- the gas-phase protolysis Zr(OH)F3 + H2O → Zr(OH)2F2 + HF: ωB97X-D3(BJ) reacting Zr-F bond length in reactant 1 1.91 Å, Mayer bond order of the first reactant's reacting zirconium–fluorine bond 0.89, Hirshfeld charge of Zr in the first reactant 1.01 e, H–O bond length (reacting bond, second reactant) 0.96 Å, H–O Mayer bond order in the second reactant (reacting bond) 1.00